Simulation summary

r²SCAN+rVV10 run on 2H-niobium(IV) selenide, isolated W solute atom (remark: it replaces Nb) finished: heat of solution at saturation = 0.22 eV, change of volume = -5.4 Å³ per solute atom, solute moment = -0.1 μB
PBE0 run on corundum (aluminium oxide), magnesium dopant on an aluminum site complexed with a calcium dopant on an aluminum site (remark: the host may rearrange around Ca_Al–Mg_Al(+1)) finished: transition level above valence band (+1/0) = 1.00 eV
r²SCAN run on double perovskite La2NiIrO6 finished: nearest neighbours (Ir–O) = 2.00 Å, nearest neighbours (Ni–O) = 2.03 Å, nearest neighbours (La–O) = 2.41 Å
r²SCAN with HSE06 band edges run on Sc2O2S (scandium oxysulphide) (P63/mmc, no. 194), magnesium dopant on a scandium site finished: transition level above valence band (0/-1) = 0.06 eV, transition level below conduction band (0/-1) = 3.12 eV
HSE run on ordered Sn0.5Ge0.5O2 (Cmmm, no. 65), (010) surface plane, terminated by O over SnGeO2, from the bulk band edges finished: electron affinity = 6.03 eV
r²SCAN with HSE06 band edges run on SrCuTeF (P4/nmm, no. 129), strontium-on-copper antisite defect, under the most favorable growth conditions for the defect finished: formation energy with Fermi level in mid gap = 3.98 eV
r²SCAN+rVV10 with HSE06 band edges run on In2GaF5 (indium gallium fluoride) (C2/c, no. 15), tin dopant on an indium site, under the most favorable growth conditions for the defect (remark: further charges may be stable) finished: formation energy with Fermi level in mid gap = 0.67 eV
HSE run on ordered ZnSe0.8S0.2 (R3m, no. 160), selenium self-interstitial finished: transition level above valence band (+1/0) = 0.10 eV, transition level below conduction band (+1/0) = 2.36 eV